First-principles data

At the harmonic transition-state theory on RPBE//rev-vdW-DF2 level, the reaction RuCl(CO)3* + AlH3Cl* → RuHCl(CO)3* + AlH2Cl* on Ru(0001) (remark: a ligand is bound by another atom than usual; only an estimate, as no saddle converged) shows a 300 °C reverse rate constant per site at unit coverages, log10(k/s⁻¹) of 9.4.